Calculated properties

RuSi in Pm-3m, Sn migration by the vacancy mechanism, starting from Sn on Ru's site and a vacancy of Ru, whose lowest pair has Sn moved to Si's site by optB86b-vdW on r2SCAN geometries (remark: the same calculation in r2SCAN missed its lab check; may not be converged with the cell's size; an upper bound) → diffusion activation energy at constant vacancy concentration 2.64 eV